compound, space group, functional, remark, energy relative to the C2/m order [meV/atom]
triclinic Cd5S2Se2Te, P1, HSEsol, doubtful: it includes the strain energy of another functional's geometry, -3.472